hcp Ru(0001) / Al3-terminated C15 Al2Ca(111) junction, from bottom to top, 4:1 cell coincidence, strain no more than 2.2%, close-packed rows aligned by r²SCAN (remark: an idealized interface) -> Bader charge per area on the lower Ru (positive = electron loss) -13.1 e/nm², net Bader charge per unit area on the top Al2Ca 13.1 e/nm²
4H-SiC in P63mc, interstitial Pt, net spin 1 μB at charge -1 and 0 μB at charge -2 by HISS (remark: such values missed their lab check) -> E_rel (q = -1, from the q = -2 geometry) 0.62 eV, Huang-Rhys parameter for charge state -1, from the relaxed geometry of charge state -2 12, energy of the effective phonon mode at charge -1, 1D configuration coordinate for the -1/-2 transition 46 meV, E_rel (q = -2, from the q = -1 geometry) 0.56 eV, Huang-Rhys parameter for charge state -2, from the relaxed geometry of charge state -1 10, energy of the effective phonon mode at charge -2, 1D configuration coordinate for the -1/-2 transition 48 meV
gaseous AlClBr2, name: dibromochloroaluminium by ωB97X-D3(BJ) -> internuclear separation R(Al–Cl) 2.068 angstrom, centre-to-ligand Al–Br distance 2.218 angstrom, Br–Al–Br interatomic angle 120 deg, Br-Al-Cl bond angle 120 deg
gas-phase reaction In(NEt2)3 + NH3 → In(NH2)(NEt2)2 + HNEt2 by transition-state theory on ωB97M-V//PBE0-D3(BJ) (remark: not checked against measurements; the saddle lies below the separated products; the reactants first form a complex; the barrier from the reactants' complex may be much higher) -> log10 of the effective first-order rate constant in s⁻¹ for 100 Pa of coreactant at 200 °C 3.9, log10 of the effective first-order rate constant in s⁻¹ for 100 Pa of coreactant at 300 °C 3.5, log10 of the effective first-order rate constant in s⁻¹ for 100 Pa of coreactant at 400 °C 3.3
amorphous In-Ga-Zn oxide (In:Ga:Zn = 4:2:3), Zn atom (bonded to 5 O; 3.66 Å from the defect) at interstitial H (charge +1; as a hydroxyl; nearest metals Zn at 2.3 Å, In at 2.4 Å, Ga at 2.5 Å, Zn at 2.7 Å and In at 3.0 Å) by r²SCAN (remark: such values missed their lab check; a learned potential made the glass; includes a lasting rearrangement of the glass; the sign means little, as η is near 1) -> QCC C_Q for Zn-67 -6.8 MHz, asymmetry ηQ of the quadrupole coupling tensor 0.99
amorphous SiO2 with a surface OH density of 4.1 nm⁻², band of the torsion of OH bonded to Si (one mode per cell) at the reacting site before the step O-H* + Hf(NEtMe)4 → O-Hf(NEtMe)3* + HNEtMe, 1.5 nm² supercell by r²SCAN+rVV10 (remark: not checked against measurements; one small patch, and a learned potential made the glass; less sure, as it couples to atoms that were held) -> IIR per cell (E ⊥ surface) 22 km/mol
single Fe atom on unsupported single-vacancy (SV) graphene, one C removed and the 3 vacancy-edge atoms exchanged for N, transition state for permeation through the layer by r²SCAN+rVV10 -> atom–sheet distance, measured from the sheet's mid-plane 0.00 angstrom, atoms-in-molecules (AIM) charge on Fe 1.18 e, μ_Fe (Hirshfeld) 2.97 μB, net spin magnetization 3 μB, minimum Fe–N distance 1.75 angstrom, energy cost of deforming the sheet 1.74 eV
N1 Nb2 in P-31m, No. 162, Co diffusion by exchange with a vacancy, occupying the Nb lattice site, associated with a missing Nb atom by RPBE on r²SCAN geometries (remark: the same calculation in r2SCAN missed its lab check; a lower path may be missing) -> extrinsic diffusion activation energy (fixed vacancy concentration) 2.24 eV
a-Al2O3 (7.2 OH/nm²), MoO2Cl2 adsorbed on a full inhibitor layer of butyltrihydroxysilane (bound by Si(nBu)(OH)3 + OH* → SiC4H11O3* + H2O; 3.6 per nm²), less one molecule per cell,, 1.11 nm² surface unit cell by transition-state theory on rev-vdW-DF2//r²SCAN+rVV10 (remark: not checked against measurements; one patch of a glass that a learned potential made; the reference layer relaxed to a lower form; the slab has a lower form; with estimated vibrations) -> Arrhenius E_des for intact molecular desorption at 400 °C 0.69 eV, log10(k_des/s⁻¹) for molecular desorption at 250 °C 10.6, log10(k_des/s⁻¹) for molecular desorption at 400 °C 12.2, log10(k_des/s⁻¹) for molecular desorption at 550 °C 13.1
clean Si(001)-(2×1), reaction SiH3Cl(g) → SiH2Cl* + H* (dissociative adsorption) at neighbouring atoms of two dimers in one row (bare Ge and bare Ge), surface cell area 2.36 nm² by HSE06-D3(BJ)//r²SCAN+rVV10 (remark: not checked against measurements) -> adsorption energy prior to reaction, negative for binding -0.54 eV
aqueous cleavage of the Si-O bond of Si(OSi(OH)3)F2-OSi(OH)3 (a cluster model of SiO2) by HF, associative pathway, 3 additional explicit waters, etchant concentration 1 mol/L by ωB97M-V/SMD//B3LYP-D4 (remark: this method missed its lab check) -> electronic energy of the pre-reaction complex with respect to the separated reactants -49.9 kJ/mol, electronic energy of the first transition structure (Si–F formation accompanied by H transfer) measured from the reactants at infinite separation -31.8 kJ/mol, electronic energy change from the separated reactants to the first intermediate (adduct) -63.8 kJ/mol, second-step (H transfer) transition-state electronic energy relative to the reactants at infinite separation -40.2 kJ/mol, ΔE_elec of INT2 (adduct) vs. separated reactants -43.2 kJ/mol, E_elec(TS3, Si–O cleavage) − ΣE_elec(isolated reactants) -38.2 kJ/mol
In-Ga-Zn oxide (amorphous, 1:3:2 metal atomic ratio), O atom (neighbours Ga at 1.83 Å (which has 3 O), Ga at 1.94 Å (4 O), Zn at 2.07 Å (4 O); 1.97 Å from the defect) at an O vacancy holding one H (charge +1; as H on metal; the missing O was bonded to 3 Ga; nearest metals Ga at 1.7 Å, Ga at 1.9 Å, Ga at 2.0 Å, Zn at 3.5 Å and Zn at 3.5 Å) by r²SCAN (remark: such values missed their lab check; a learned potential made the glass) -> ¹⁷O quadrupole coupling C_Q (eQV_zz/h) 6.43 MHz, asymmetry ηQ of the quadrupole coupling tensor 0.29
diamond-cubic Ge, Au_i by HSE (remark: a lower state may be missing; this method missed its lab check) -> most positive stable charge state 1 e
H2O* on Al/Ni-terminated NiAl(110) by r²SCAN+rVV10//rev-vdW-DF2 (remark: the same calculation in rev-vdW-DF2 missed its lab check on binding energies) -> harmonic-oscillator adsorption free energy at 10 Pa, 200 °C 0.44 eV, harmonic-oscillator adsorption free energy at 10 Pa, 300 °C 0.65 eV, harmonic-oscillator adsorption free energy at 10 Pa, 400 °C 0.86 eV
sulfur at the [1-10] tilt Σ11 (332) symmetric coincidence-site-lattice grain boundary in FCC Cu, 1.20 nm² per solute atom by RPBE (remark: only its sign in r2SCAN was checked against measurements) -> change in Griffith work of interfacial separation per solute atom (Rice-Wang, negative if embrittling), solute at the energetically preferred site on either fracture surface -1.60 eV
Co1 Si1 in P2_13, No. 198, Sb_Co by GGA-PBEsol (remark: not checked against measurements; may not be converged with the cell's size) -> defect formation energy relative to the lowest-energy Sb site at the Co-rich limit where a native defect becomes spontaneous 5.65 eV, defect formation energy relative to the lowest-energy Sb site at the Si-rich limit where a native defect becomes spontaneous 1.58 eV, defect formation energy relative to the lowest-energy Sb site, with chemical potentials halfway between their extremes 3.62 eV
β-Si3N4(0001) with 6.0 NH2/nm² and 6.0 NH/nm², band of the antisymmetric deformation of CH3 bonded to N (8 modes per cell) at the reacting site after the step N-H* + HfCp(NMe2)3 → N-Hf(C5H5)(NMe2)2* + HNMe2, 1.5 nm² supercell by rev-vdW-DF2 (remark: not checked against measurements; the product may have lower forms) -> IIR per cell (E ⊥ surface) 21 km/mol
clean AlN(000-1) with a 2×2 Al-adatom reconstruction, reaction GaCl(g) → GaCl* (adsorption of a growth species), surface cell area 1.00 nm² by rev-vdW-DF2//r²SCAN+rVV10 (remark: not checked against measurements; a bond of the slab itself opens) -> energy of the adsorbed system relative to the separated surface and adsorbate -1.17 eV
Al in Fm-3m, No. 225, freestanding [110]-oriented nanowire, 0.66 nm in diameter,, 6 atoms per unit cell by PBEsol on rescaled r²SCAN geometries (remark: not checked against measurements) -> per-atom excess energy E_exc vs. bulk (0 K) 0.724 eV/atom, effective surface energy γ_eff at 0 K (excess energy per nominal area) 1.18 J/m2
amorphous GaZnO_x (Ga/Zn = 1/5), Ga atom (with a share of the trapped electrons; neighbours O at 1.82, 1.88 and 1.89 Å; nearest metal Ga at 2.59 Å; 1.58 Å from the defect) at an O vacancy (charge 0; the missing O was bonded to 2 Ga and 1 Zn; nearest metals Ga at 1.4 Å, Ga at 1.6 Å, Zn at 1.7 Å, Zn at 3.3 Å and Zn at 3.4 Å) by r²SCAN (remark: a learned potential made the glass) -> change in atomic-sphere s occupancy Δns (same atom, with the defect minus without) 0.05
Co substituting for Al at the (112)[1-10] symmetric tilt grain boundary in θ-CuAl2, substituting for Al 0.3 Å from the boundary plane, one solute atom per 0.83 nm² by r²SCAN (remark: not checked against measurements; it has split into two defects; the solute relaxes over 1 Å off that site) -> impurity segregation energy with respect to a substitutional lattice site in bulk CuAl2 (negative if bound) -1.37 eV
[Pb(NH2OH)(H2O)5]2+ in water, distorted pentagonal pyramidal, singlet, ligand bound by 1 O on N, protonated at amine N; ligand, in any protonation state: hydroxylamine by B3LYP-D4/C-PCM with no outer waters -> highest harmonic frequency 3842 cm^-1
an As dangling bond (backed by one As, one Ga and one In) near the interface of Al2O3 on As-terminated In0.5Ga0.5As(001), 1.4 Å into the In0.5Ga0.5As from interface 2, the lower As-terminated (001) face of In0.5Ga0.5As against Al2O3, total charge 0, reaction: As• + NH3 → As-NH2 + H by HSE06 + transition-state theory with a kT/h prefactor (remark: one path at one site in one model; the bonds that change differ from those named; the released atom ends up bonded, not free; not checked against measurements) -> lg(kf/s⁻¹), ZPE-corrected, at 125 °C 2.8, lg(kf/s⁻¹), ZPE-corrected, at 400 °C 7.2
amorphous phase of InGaZnO4 (270 K/ps quench), O atom (bonded to 2 In, 1 Ga and 1 Zn; 3.41 Å from the defect) at an O vacancy holding one H (charge +1; as H on metal; the missing O was bonded to 2 In and 2 Zn; nearest metals Zn at 1.8 Å, Zn at 1.8 Å, In at 2.6 Å, In at 2.7 Å and Ga at 2.8 Å) by r²SCAN (remark: not checked against measurements; a learned potential made the glass; without the cell's charged background, about 0.2 eV higher per unit of positive charge; with the core hole its sign may differ) -> ΔEB(O 1s, initial state) with respect to the pristine-film O average 0.06 eV, initial-state O 1s core-level binding energy shift relative to the same atom in the defect-free structure 0.09 eV
La replacing Al in the TaN(001) / a-Al2O3 / TaN(001) stack with 4.8 O atoms per nm² in excess, 2.6 Å from the electrode surface plane at interface 1, coordinated by 4 O, 8.0×10¹³ cm⁻² by HSE (remark: one site in one model; includes a wider rearrangement of the stack; a hybrid's energy for a metal is a doubtful reference; not checked against measurements) -> formation energy at the electrode's Fermi level (against double hcp La and fcc Al) -1.02 eV
Ni1 Si2 in Fm-3m, No. 225, free-standing (111) nanofilm (thickness 4.04 nm), atomic layers: 39, termination: Si on Ni (both surfaces), as-cut outer layer spacing: 0.78 Å, temperature: 300 K, current direction: [10-1], projection: atomic spheres by r²SCAN -> proportion of the total ballistic conductance G_bal in atomic plane 13 from the top (a plane of silicon) 1.4 %, proportion of the total ballistic conductance G_bal in atomic plane 14 from the top (a plane of nickel) 4.7 %, proportion of the total ballistic conductance G_bal in atomic plane 15 from the top (a plane of silicon) 1.3 %, proportion of the total ballistic conductance G_bal in atomic plane 16 from the top (a plane of silicon) 1.4 %, proportion of the total ballistic conductance G_bal in atomic plane 17 from the top (a plane of nickel) 4.9 %, proportion of the total ballistic conductance G_bal in atomic plane 18 from the top (a plane of silicon) 1.4 %
tetragonal (P42/nmc) phase of ZrO2 doped with Sb on 6.25% of cation sites, with 1.56% of the O sites vacant for charge compensation, fully relaxed, single Zr30Sb2O63 SQS by DFT-LDA (remark: the same calculation in r2SCAN+rVV10 missed its lab check) -> energy referenced to the polar Pca21 structure -9.6 meV per formula unit
m-ZrO2, Tc_Zr, minimum-energy configuration at every charge state by DD-r²SCAN (remark: the supercell may bias an open shell's anisotropy; not checked against measurements) -> rate of change of the formation energy with equibiaxial tensile strain in (001), charge +1, Fermi level at the top of the valence band 125 meV/%, linear coefficient of E_f(ε) for uniaxial stress in the [100] direction, ε > 0 in tension, charge state +1, εF at the VBM 65 meV/%
one Co atom filling a monovacancy 4.2 Å beneath the Ru(0001) surface by BEEF-vdW on rescaled rev-vdW-DF2 geometries (remark: the same calculation in rev-vdW-DF2 missed its lab check on pure metals; a lower magnetic state may have been missed) -> energy of substituting an atom from ferromagnetic solid cobalt for ruthenium, with the removed atom going to solid ruthenium 0.38 eV
interstitial H in a stack of amorphous Al2O3 sandwiched between Mo(110) electrodes, with an excess of 6.2 O per nm², interface #1, 1.1 Å from the electrode's outermost atomic layer, 8.9×10¹³/cm² by r²SCAN (remark: one site in one model; only its sign was checked against measurements) -> change in the barrier to electrons at the gate electrode (positive when the effective work function goes up) 0.02 eV
gas-phase reaction IrO2I2⁻ → IrO2I⁻ + I by ωB97M-V//ωB97X-D3(BJ) (remark: not checked against measurements) -> reaction energy for dissociation at 0 K 1.79 eV
a single Rh adatom at an A step (with a square microfacet), with In in every second site of its edge, of Rh(111) by transition-state theory on RPBE with PBEsol's prefactor (remark: the same calculation in r2SCAN+rVV10 missed its lab check on barriers; the added element's arrangement is assumed; only a scale, as the barrier is under 3 kT) -> single-path rate of terrace migration by hopping at 400 °C 2e+11 s⁻¹